First-principles data

At the r2SCAN with HSE06 band edges level, a-ZrO2 with a crystalline Ir3Pd overlayer, interfacial oxygen 4.5 nm⁻² (remark: a learned potential made the glass; doubtful) shows a hole barrier height of 2.305 eV.

According to DFT (r2SCAN), an a-Zr0.8Ti0.2O1.45N0.36/4H-SiC stack (remark: a learned potential made the glass) has a dielectric layer mass density of 5.052 g/cm3 and an insulator's high-frequency relative permittivity ε∞ of 5.293.